Simulation summary

When Na2ThAs2 [P-3m1] (+1.2% biaxial strain in the (11-20) plane) is calculated with HSE06, the calculated band gap is 1.73 eV. We ran r2SCAN on CuInSi2O6 [R32] (remark: without LO-TO splitting) and found that its highest zone-center phonon is 839 cm-1.